{"formula": "NaFeTiS3", "sg": "P21/m, monoclinic", "xc": "r²SCAN", "electron density of states mass [m_e]": 1.6, "effective density of conduction states at 300 K [per cm³]": 5.2e+19, "distance to the next conduction band of its spin [eV]": 0.15, "hole mass [m_e]": 4.5, "hole density of states mass [m_e]": 6.2, "effective density of valence states at 300 K [per cm³]": 3.9e+20}
{"formula": "RbDyCdBr6", "sg": "P-31c, trigonal", "xc": "r2SCAN+rVV10", "electron density of states mass [m_e]": 1.0, "effective density of conduction states at 300 K [per cm³]": 2.5e+19, "distance to the next conduction band [eV]": 0.00, "hole mass [m_e]": 6.7, "hole density of states mass [m_e]": 9.1, "effective density of valence states at 300 K [per cm³]": 6.9e+20}
{"formula": "Li3Mn3CrO8", "sg": "C2/m, monoclinic", "xc": "r2SCAN+U", "electron density of states mass [m_e]": 5.4, "effective density of conduction states at 300 K [per cm³]": 3.2e+20, "distance to the next conduction band of its spin [eV]": 0.45, "hole mass [m_e]": 6.8, "hole density of states mass [m_e]": 13, "effective density of valence states at 300 K [per cm³]": 1.2e+21}
{"formula": "Sr3Cu3(PO4)4", "sg": "C2/c", "xc": "r²SCAN", "electron density of states mass [m_e]": 12, "effective density of conduction states at 300 K [per cm³]": 1e+21, "distance to the next conduction band of its spin [eV]": 0.00, "hole mass [m_e]": 4.5, "hole density of states mass [m_e]": 7.0, "effective density of valence states at 300 K [per cm³]": 4.7e+20}
{"formula": "K2PdS8O26", "sg": "P-1, triclinic", "xc": "r²SCAN", "electron density of states mass [m_e]": 20, "effective density of conduction states at 300 K [per cm³]": 2.3e+21, "distance to the next conduction band [eV]": 2.68, "hole density of states mass [m_e]": 26, "effective density of valence states at 300 K [per cm³]": 3.4e+21, "distance to the next valence band [eV]": 0.39}
{"formula": "C14H10CuN4O6S2", "sg": "P-1, triclinic", "xc": "r2SCAN+rVV10", "electron density of states mass [m_e]": 19, "effective density of conduction states at 300 K [per cm³]": 2.1e+21, "distance to the next conduction band of its spin [eV]": 0.45, "hole mass [m_e]": 6.6, "hole density of states mass [m_e]": 7.8, "effective density of valence states at 300 K [per cm³]": 5.4e+20}
{"formula": "Nd2CuGe2O8", "sg": "Cm, monoclinic", "xc": "r²SCAN", "electron density of states mass [m_e]": 14, "effective density of conduction states at 300 K [per cm³]": 1.3e+21, "distance to the next conduction band of its spin [eV]": 1.74, "hole mass [m_e]": 12, "hole density of states mass [m_e]": 10, "effective density of valence states at 300 K [per cm³]": 8.4e+20}
{"formula": "NaLiHgBr4", "sg": "Imma, orthorhombic", "xc": "r2SCAN+rVV10", "electron density of states mass [m_e]": 0.29, "effective density of conduction states at 300 K [per cm³]": 3.8e+18, "distance to the next conduction band [eV]": 0.18, "hole mass [m_e]": 1.8, "hole density of states mass [m_e]": 3.5, "effective density of valence states at 300 K [per cm³]": 1.6e+20}